DFT results

According to DFT (r2SCAN), the (010) face of α-gadolinium metaborate (2 B termination above 2 O) has a computed band gap at the surface of 4.37 eV. At the r2SCAN+U level, the (10-14) face of Rb3Cr(OH)6 [R-3c, no. 167] (H termination above Rb0.5OH2 (out of RbO2H2), Rb0.5O (out of RbO2H2), O and RbCr) shows a computed band gap at the surface of 2.49 eV. According to r2SCAN+rVV10, the (10-1) face of KNdGeS4 [P2_1, no. 4] (Nd termination above S) (remark: 4f levels left out) has a computed band gap at the surface of 2.35 eV. According to r2SCAN+rVV10, the (10-2) face of Rb3SmP2S8 [P2_1, no. 4] (S termination above 2 S) (remark: 4f levels left out) has a computed band gap at the surface of 2.41 eV.